Simulation summary

| Compound | Symmetry | Theory | Volume [Å³/atom] |
|---|---|---|---|
| HfAu4Zn | P-1 | HSE06 hybrid DFT | 17.6 |
| TiRuAl2 | P4/mmm | DFT-LDA | 14.3 |